## the reaction MoCl* → Mo* + Cl* on Si-terminated tetragonal MoSi2(112)
rev-vdW-DF2 results
remark: this method puts whole depositions too far uphill
reaction energy (each species adsorbed separately): 0.62 eV

## (-111)-oriented monoclinic HfO2 after surface hydroxylation (2.3 × 10¹⁴ terminal and 2.3 × 10¹⁴ bridging OH groups/cm²), C atom (bonded to 3 H and C; 1.6 Å above the adsorbate-free surface's top heavy atom) of intact adsorbed ZnEt2, 0.76 nm⁻² coverage
r2SCAN+rVV10 results
bond length C-H: 1.09 Å
bond length C-C: 1.53 Å

## a-In–Ga–Zn–O with cation ratio In:Ga:Zn = 1:3:2, O atom (bonded to 1 In, 1 Ga and 2 Zn; 3.25 Å from the defect) at interstitial H (charge +1; as a hydroxyl; nearest metals Ga at 2.4 Å, Zn at 2.5 Å, Zn at 2.8 Å, Zn at 2.9 Å and Zn at 2.9 Å)
HSE06 on r2SCAN geometries results
remark: such values missed their lab check; a learned potential made the glass
quadrupole coupling C_Q of ¹⁷O: -3.78 MHz

## Al2O3 on (0001)-oriented GaN, Al atom (bonded to 4 O at 1.86 to 2.05 Å; 1.7 Å from the defect's centre; 4.1 Å into the amorphous Al2O3 from the interface at the Ga face (0001) of GaN) at an O vacancy (charge 0; 3.6 Å into the amorphous Al2O3 from the interface at the Ga face (0001) of GaN) in a stack
PBEsol ΔSCF on HSE06 geometries results
remark: atoms' shifts narrowly missed their lab check; one small model of the interface; the glass has partly ordered; the frozen core made Al's shifts 12% off in test molecules
core-level Al 2p binding-energy shift (relative to the same atom without the defect): -0.82 eV
initial-state part of the Al 2p shift (relative to the same atom without the defect): -0.16 eV
final-state (screening) part of the Al 2p shift (relative to the same atom without the defect): -0.66 eV

## beta-silicon nitride, Al_Si center, -1 charge state, 1 × 10²⁰ defects per cm³, excluding scattering by free carriers, isotropic average
r2SCAN + T-matrix and Boltzmann transport results
remark: this method missed its lab check on dopants that give free carriers; the defect's scattering is probably a little low; this method makes the pure crystal's conductivity far too high
lattice thermal conductivity at 200 K: 273 W/(m K)
lattice thermal conductivity at 400 K: 116 W/(m K)
lattice thermal conductivity at 600 K: 72.4 W/(m K)

## first intermediate in the aqueous cleavage of the Si-O bond of Si(OH)3-OZr(OH)3 (a cluster model of a silicate of Zr) by acid hydrolysis with H3O⁺, 3 further explicit waters, etchant at 1 mol/L, associative path; at this point: adduct
ωB97M-V/SMD//B3LYP-D4 results
Si-O Wiberg bond order (bond to the leaving group): 0.60
intrinsic atomic orbital charge on the central Si: 1.89 e
intrinsic atomic orbital charge on the leaving O: -0.84 e

## otherwise hydrogen-terminated Si(001) 2x1 surface, reaction GeH2* → Ge* + H2(g) (elimination from an adsorbed fragment; the group's H leaves with one of its own H atoms) bridging neighbouring atoms of two dimers in one row (Si and Si), surface cell area 2.36 nm²
transition-state theory on ωB97M-V//r2SCAN+rVV10 with a CCSD(T) cluster correction results
remark: not checked against measurements
log10 of the rate constant of crossing the barrier in s⁻¹ (400 °C): 0.9
log10 of the rate constant of crossing the barrier in s⁻¹ (600 °C): 3.9
log10 of the rate constant of crossing the barrier in s⁻¹ (800 °C): 5.8
log10 of the rate constant of crossing the barrier in s⁻¹ (1000 °C): 7.1

## otherwise adsorbate-free Si(001)-(2×1) capped by one monolayer of Ge, reaction H* + H* → H2(g) (recombinative desorption) at the two atoms of one dimer (Ge-H and Ge-H), surface cell area 2.36 nm²
transition-state theory on RPBE//r2SCAN+rVV10 results
remark: r2SCAN+rVV10 missed its lab check on barriers; a higher saddle may lie on the way; other bonds change too; the surface rearranged as it relaxed
log10 of the rate constant of crossing the barrier in s⁻¹ (400 °C): 0.6
log10 of the rate constant of crossing the barrier in s⁻¹ (600 °C): 3.6
log10 of the rate constant of crossing the barrier in s⁻¹ (800 °C): 5.5
log10 of the rate constant of crossing the barrier in s⁻¹ (1000 °C): 6.8

## polar o-ZrO2 with 3.12% of the cations replaced by Sr and 1.56% of the O sites left vacant as compensation, 0% biaxial strain relative to the polar phase's (001) plane, lowest-energy orientation for this phase, one Zr31SrO63 SQS cell
HSE06 on r2SCAN+rVV10 geometries results
remark: not checked against measurements
energy relative to the polar Pca21 film: 0.0 meV per formula unit

## stack of amorphous SiO2 on monolayer MoS2, IF1
TASK results
remark: one small model of the interface; the same calculation in HSE06 missed its lab check
valence band offset (VBM of monolayer MoS2 less that of amorphous SiO2): 2.31 eV
conduction band offset (CBM of amorphous SiO2 less that of monolayer MoS2): 4.42 eV

## zinc blende GaN with Mg on 33.3% of the cation sites and Nb on 16.7% of the cation sites, stress-free, one quasi-random Ga24Mg16Nb8N48 cell
GGA-PBEsol results
remark: not checked against measurements
lattice constant a: 4.625 Å

## aqueous cleavage of the As-O bond of As(OH)2-OAs(OH)2 (a cluster model of the native oxide of a III-V compound of As) by HF with H3O⁺, reactants plus 3 explicit H2O, preformed etchant complex conc. 1 M, direct non-adduct route
PBE0-D3(BJ)/SMD//B3LYP-D4 results
remark: this method missed its lab check
Gibbs energy barrier at 25 °C (largest rise from the reactants or any minimum reached first): 53.4 kJ/mol
log10 of the Eyring rate per bond in s⁻¹ (25 °C, 1 mol/L of preassociated etchant): 3.4

## dried amorphous SiO2, with strained, exposed Si and 1.4 free OH per nm², O atom (bonded to C, and to Si of the surface) of intact adsorbed acetone, coverage 0.69 per nm²
r2SCAN ΔSCF on r2SCAN+rVV10 geometries results
remark: not checked against measurements; one small patch, and a learned potential made the glass; the surface is metastable, as it has a lower form; at best metastable, as a reacted form is lower
initial-state part of the O 1s shift (relative to O bonded to C in gaseous acetone): 3.60 eV

## Ge in place of one Si atom in the top plane of the Ru/Si-terminated CsCl-type RuSi(110) surface
r2SCAN+rVV10 on rescaled rev-vdW-DF2 geometries results
remark: the same calculation in rev-vdW-DF2 missed its lab check on pure metals
substitution energy (Ge taken from solid Ge, Si returned to solid Si): 0.10 eV
segregation energy (from the like site 4.2 Å deep, negative if this site is favored): -0.90 eV

## rhombohedral indium gallium zinc oxide in R3m, rhombohedral, Ta_Zn center, ordered cell, q = +3, no phonon-electron scattering, n_def = 1e20 cm⁻³, isotropic average
HSE06 (partly with r2SCAN force constants) + T-matrix and Boltzmann transport results
remark: the same calculation in r2SCAN missed its lab check on dopants that give free carriers; the defect's scattering is probably a little low; the real, disordered material conducts heat much less well; probably a little high, from the phonon mesh
reduction of the lattice thermal conductivity at 300 K: 34 %
added thermal resistivity at 300 K: 21 m K/kW

## conversion of Mo(CO)6(g) + 2 O3(g) into elemental Mo(s) + 6 CO2(g)
CCSD(T) with measured sublimation enthalpies results
reaction enthalpy at 298 K: -17.82 eV

## gas-phase dissociative ionization e⁻ + Al(SiMe3)Cl2 → Al(SiMe3)Cl + Cl⁺ + 2 e⁻
ωB97M-V//ωB97X-D3(BJ) results
remark: not checked against measurements
thermochemical threshold energy at 0 K: 18.05 eV

## cubic cobalt aluminide in Pm-3m, cubic, freestanding 1.87-nm-thick (111)-oriented thin film, 23-layer slab, Al-terminated on both sides
r2SCAN on rescaled PBEsol geometries results
density of states at the Fermi level: 0.414 states/(eV atom)

## intermediate in the aqueous cleavage of the Zr-O bond of Zr(OH)3-OZr(OH)3 (a cluster model of ZrO2) by HF with H3O⁺, 3 further explicit waters, etchant at 1 mol/L, its parts already together, a path on which the metal first binds the new group; at this point: with the bond whole and a new group other than water on the metal
ωB97M-V/SMD//B3LYP-D4 results
Zr-O Wiberg bond order (bond to the leaving group): 0.46
intrinsic atomic orbital charge on the central Zr: 1.78 e
intrinsic atomic orbital charge on the leaving O: -0.81 e
Zr-F Wiberg bond order (new bond): 0.68

## clean (110) facet of W, HfCl4 adsorbed on a full inhibitor layer of benzaldehyde (bound by benzaldehyde → C7H5O* + ½ H2; 2.0 per nm²), less one molecule per cell,, in-plane cell area 1.48 nm², pressure of the gas 10 Pa
transition-state theory on optB88-vdW//r2SCAN+rVV10 results
remark: not checked against measurements; with estimated vibrations
log10 of the equilibrium fractional coverage by the intact molecule, ignoring reactions (250 °C): 0.0

## monoclinic zirconia, Re_Zr center, spin magnetic moments of 1 and 0 μB in charge states -4 and -5, respectively
DD-r2SCAN results
remark: one charge is never the lowest (negative U); such values missed their lab check
vertical photoionization energy (electron release from charge -5): 1.50 eV

## gas-phase reaction WCl2(OH)4 → WCl2(OH)3 + OH
a collision-limit estimate on ωB97M-V//PBE0-D3(BJ) results
remark: not checked against measurements
log10 of an upper bound on the high-pressure rate constant in s⁻¹ (200 °C): -13.8
log10 of an upper bound on the high-pressure rate constant in s⁻¹ (300 °C): -8.2
log10 of an upper bound on the high-pressure rate constant in s⁻¹ (400 °C): -4.3

## layered hexagonal GaN alloyed with Zn and Si (16.7% and 16.7% of the cation sublattice, respectively), flat layers imposed, fully relaxed, single Ga32Zn8Si8N48 SQS
HSE06 on r2SCAN+rVV10 geometries results
remark: not checked against measurements
highest filled level relative to the wurtzite phase's (aligned at the anions): 0.06 eV
lowest empty level relative to the wurtzite phase's (aligned at the anions): -0.08 eV

## amorphous Ga-Zn mixed oxide with a molar Ga-to-Zn ratio of 2:1, Ga atom (bonded to 4 O at 1.80 to 1.89 Å) (the higher in coupling of 2 such), undefected host, quenched structure no. 2
LAK on r2SCAN geometries results
remark: such values missed their lab check; a learned potential made the glass; the sign means little, as η is near 1
quadrupole coupling C_Q of ⁷¹Ga: -10.8 MHz